Calculated properties

When In<sub>5</sub>AlP<sub>6</sub> in No. 6 (using the In<sub>5</sub>AlAs<sub>6</sub> cell parameters) is calculated with BEEF-vdW (remark: doubtful: the gap is so narrow that the bands may be crossed or inverted), the theoretical band gap is 0.1 eV.
When BeCdHgSe<sub>3</sub> in No. 156 (-0.5% biaxial strain parallel to (0001)) is calculated with HSE06, the theoretical band gap is 1.2 eV.
When InB2 in P6/mmm is calculated with HSE06, the theoretical band gap is 0.0 eV.
We ran HSE06 on Zr3CrSe8 in P-3m1 and found that its theoretical band gap is 0.0 eV.
When HfSi<sub>5</sub>N<sub>8</sub> in No. 82 is calculated with GFN1-xTB (tight binding), the theoretical band gap is 2.0 eV.
When Mg<sub>3</sub>Cd<sub>3</sub>Se<sub>4</sub>Te<sub>2</sub> in No. 156 is calculated with r²SCANh, the theoretical band gap is 1.6 eV.
When PbSn4Te5 in C2/m is calculated with HSE06, the theoretical band gap is 0.4 eV.
When Cu<sub>3</sub>NbSeTe<sub>3</sub> in No. 160 is calculated with WC, the theoretical band gap is 0.8 eV.